Computed values

According to HSE06 ΔSCF on r²SCAN+rVV10 geometries, a C atom (in C5H12CuNO; bonded to H, O and 2 C) of the adsorbed product of the step O-H* + Cu(dmap)2 → O-Cu(dmap)* + Hdmap (dmap = 1-dimethylamino-2-propoxo) on (101)-oriented α-cristobalite SiO2 with a single-silanol surface concentration of 4.9 × 10¹⁴ cm⁻² (at a coverage of 0.61/nm²) (remark: not checked against measurements; the product may have lower forms) has a core-level C 1s binding-energy shift (relative to C bonded to 4 H in gaseous CH4) of 1.58 eV.